Simulation summary

Crystal	Space group	Case	Functional	Remark	Result
tetragonal TaAg	P4/nmm, no. 129	(001) surface plane, slab thickness = 18.1 Å	r2SCAN	-	work function 4.66 eV
tetragonal Ti6GaAlC2	P4/mmm, no. 123	Mg substituting for Ti (MgTi) (site 3 of 3), 16.7% Mg-doped	PW91	-	density of states within about 0.4 eV of the Fermi level 0.683 states/eV per atom
In2AlGa3N6	P1	-	PBEsol	-	static dielectric constant 11.3
orthorhombic Ir2Pd3	Immm, no. 71	(001) surface plane, slab thickness = 20.3 Å	PBEsol	-	density of states within about 0.2 eV of the Fermi level 1.449 states/eV per atom
Au4Ag	-	(001) film, about 7 Å thick ({110} on the underlying cubic axes)	r2SCAN	-	density of states within about 0.2 eV of the Fermi level 0.248 states/eV per atom
cubic Mg4SnPbO8	F-43m, no. 216	-	PBEsol+D3(BJ)	doubtful: it includes the strain energy of another functional's geometry	formation energy -2.20 eV per atom
tetragonal Ta2Ga3	P4/m, no. 83	(100) surface plane, slab thickness = 22.1 Å	PBEsol	-	work function 4.03 eV
WSSe	-	Cl substituting for S (ClS) in a sheet, sublattice concentration 1/12	r2SCAN	doubtful: it includes the strain energy of another functional's geometry	substitution energy 1.74 eV
Zr2PtCu	-	(110)-oriented film, t ≈ 9 Å, outermost Cu atoms replaced with Au	PBEsol	-	mean distance to the nearest neighbour 2.764 Å; height between the outermost atoms 7.426 Å; distance from a replaced site to the nearest atom of the rest of the film 2.812 Å
orthorhombic ZnGaAlO4	Imma, no. 74	In substituting for Zn (InZn), sublattice concentration 1/4	PBEsol	-	substitution energy 2.07 eV
cubic Al4Sb3As	P-43m, no. 215	-	LAK	-	mean electron effective mass 0.19 electron masses
ilmenite-type magnesium metastannate	R-3, no. 148	-	PBEsol	-	volume 11.4 Å³ per atom